{"compound": "Re adatom on a free-standing 1T-HfS2 monolayer containing a single top-layer S vacancy", "system": "landing site for approach from below", "method": "r2SCAN+rVV10", "remark": "the spin state depends on the k-mesh", "Re magnetic moment (Hirshfeld) [μB]": 1.27, "total spin magnetic moment [μB]": 3}